Computed values

Nb$_2$Pd (space group Fmmm, orthorhombic), (100) plane strained biaxially by +1% / rev-vdW-DF2 / density of states N(E) averaged over approximately E$_F$ ± 0.2 eV: 0.737 states/eV per atom / mean carrier speed at the Fermi energy: 5.034 10⁵ m/s / energy relative to the unstrained structure: 1.815 meV per atom / direction-averaged in-plane stress σ$_{ip}$ (positive for tension): 1.576 GPa
In$_3$PSb$_2$ (space group P3m1, trigonal) / OFR2 / density of states N(E) averaged over approximately E$_F$ ± 0.2 eV: 0.044 states/eV per atom
Ni$_2$AgSn (space group P6$_3$/mmc, hexagonal), at the lattice parameters of Ni$_2$InSn / GGA-PBEsol / density of states N(E) averaged over approximately E$_F$ ± 0.2 eV: 0.662 states/eV per atom
HfV$_3$N$_2$ (space group Amm2, orthorhombic) / AM05 / density of states N(E) averaged over approximately E$_F$ ± 0.2 eV: 0.863 states/eV per atom
TiZnB (space group P-3m1) / HSE / density of states N(E) averaged over approximately E$_F$ ± 0.2 eV: 0.249 states/eV per atom
Mo$_2$GaC MAX phase (space group P6$_3$/mmc, hexagonal), (0001) plane strained biaxially by +1% / GGA-PBEsol / density of states N(E) averaged over approximately E$_F$ ± 0.2 eV: 0.568 states/eV per atom / energy relative to the unstrained structure: 1.815 meV per atom / direction-averaged in-plane stress σ$_{ip}$ (positive for tension): 2.266 GPa
HfSnSe$_2$Te$_2$ (space group P-3m1, trigonal), uniaxial strain ∥ [0001]: -1.2% / r²SCAN+D3(BJ) / density of states N(E) averaged over approximately E$_F$ ± 0.2 eV: 0.134 states/eV per atom / energy relative to the unstrained structure: 0.427 meV per atom / longitudinal stress in uniaxial tension (+) or compression (−): -0.392 GPa
Mo$_3$Rh$_2$Co (space group P-6m2, hexagonal), external pressure of 8 GPa / SCAN / density of states N(E) averaged over approximately E$_F$ ± 0.2 eV: 0.882 states/eV per atom / DOS spin polarization near E$_F$: -7.16 % / largest atomic spin magnetic moment: 1.059 Bohr magnetons